| Formula | Symmetry | Case | Theory | Remark | Result |
|---|---|---|---|---|---|
| Ba2ZrTiO6 | Fm-3m | substitutional F on the O site, in the growth environment that most promotes this defect | r2SCAN with HSE06 band edges | further charges may be stable | defect formation energy of the 0 charge state for E_F at the valence band edge 0.30 eV |
| Ba4Nb2O9 | P6_3/m | substitutional Mo on the Nb site, in the growth environment that most promotes this defect | r2SCAN with HSE06 band edges | further charges may be stable | defect formation energy of the +1 charge state for E_F at the valence band edge -3.03 eV; defect formation energy of the 0 charge state for E_F at the valence band edge 0.49 eV; defect formation energy of the -1 charge state for E_F at the valence band edge 4.63 eV |